Simulation summary

When LaPdGa₂Si in I4mm is calculated with DFT (PBEsol), the min. optical phonon freq. at Γ (imag. as negative) is 98.59 1/cm. We ran r2SCAN meta-GGA on ZrNi₃Si₂ in P6/mmm (remark: doubtful) and found that its V/N is 12.9 Å³ per atom. We ran PBEsol+D3(BJ) on BeZnGe₂As₄ in I4̄ and found that its electron effective mass m* is 0.20 m_e. When ordered TaGe₀.₅Si₁.₅ in P4/nmm (in the W₂GeSi₃ lattice) is calculated with HISS, the electronic DOS in a window of about ±0.4 eV centered on the Fermi energy is 0.210 states/eV per atom. When YVCu₂Te₄ in P2/m is calculated with HSE06 hybrid DFT, the largest local magnetic moment (spin contribution) is 2.163 μB. We ran PET-OMAD-S (machine-learned potential) on HgP2 in I4122 and found that its modulus of rigidity (Hill average) is 23.59 GPa, its Young's modulus E in the Hill approximation is 60.79 GPa, its elastic stiffness coefficient c11 is 56.29 GPa, its elastic stiffness coefficient c12 is 35.82 GPa, its elastic stiffness coefficient c13 is 40.12 GPa and its elastic stiffness coefficient c33 is 107.5 GPa. We ran DFT (PBEsol) on TiSi4C5 in P3m1 and found that its V/N is 10.8 Å³ per atom. When Mn2Co3Al in Cmmm (+1.5% biaxial strain in the (100) plane) is calculated with HSE06 hybrid DFT, the electronic DOS in a window of about ±0.2 eV centered on the Fermi energy is 0.417 states/eV per atom, the electron spin polarization in an energy window around EF is -32.36 %, the largest local magnetic moment (spin contribution) is 3.934 μB, the strain energy Es is 3.659 meV per atom and the half-trace of the in-plane stress tensor (compression negative) is 2.493 GPa.